DFT results

Crystal; Space group; Case; Functional; Remark; Result
AgAl3; P4/mmm; (001) biaxial strain, ε_∥ = -1%; RPBE+D3; -; electronic density of states near the Fermi level (within about 0.4 eV) 0.345 states/eV per atom
NbW3S3Se5; Pm; -; r2SCAN+rVV10; -; electronic density of states near the Fermi level (within about 0.4 eV) 0.230 states/eV per atom
TaNbW2; P2/m; Zr at the Nb position, x_Zr = 25%; DFT (PBEsol); -; electronic density of states near the Fermi level (within about 0.4 eV) 0.799 states/eV per atom
TiCo; Pm-3m; -; DFT (PBE); -; "electronic density of states near the Fermi level (within about 0.4 eV) 0.963 states/eV per atom; spin polarisation near the Fermi level 25.31 %; largest on-site spin moment 0.855 μB"
A15 Mo3Al; Pm-3n; neutral vacancy on the Mo sublattice, supercell size: 32 atoms; DFT (PBEsol); -; electronic density of states near the Fermi level (within about 0.4 eV) 0.554 states/eV per atom
TiCuAl4; I-4m2; Pt at the Cu position, 1 out of 4; LAK; -; electronic density of states near the Fermi level (within about 0.4 eV) 0.375 states/eV per atom
NbWMoSi6; I4mm; neutral vacancy on the Si sublattice (next to 4 Mo, 5 Si and 1 W), supercell size: 36 atoms; rSCAN; -; electronic density of states near the Fermi level (within about 0.4 eV) 0.322 states/eV per atom
calcium diazenide; I4/mmm; C at the N position, 1 out of 16; MS2; -; electronic density of states near the Fermi level (within about 0.4 eV) 0.437 states/eV per atom
Sn4As3P; Pm-3m; neutral vacancy on the As sublattice, supercell size: 32 atoms; vdW-DF-cx; -; electronic density of states near the Fermi level (within about 0.4 eV) 0.427 states/eV per atom
NbCo3; P63/mmc; -; WC; -; electronic density of states near the Fermi level (within about 0.4 eV) 1.117 states/eV per atom
niobium disulfide; P63/mmc; Ta at the Nb position, 1 out of 8; DFT (PBE); doubtful: the cells may differ in a second way, such as a distortion that only some of them made, so their differences needn't come from the stated change; electronic density of states near the Fermi level (within about 0.4 eV) 0.651 states/eV per atom
Ti4GeSi7; C2; Al substituting for Si (site 4 of 5), 14.3% Al; DFT (r2SCAN); -; electronic density of states near the Fermi level (within about 0.4 eV) 0.407 states/eV per atom